Computed values

BaHg2Te3 (P-62m) | DFT (r2SCAN) | high-frequency dielectric constant ε_∞ (r2SCAN) 7.01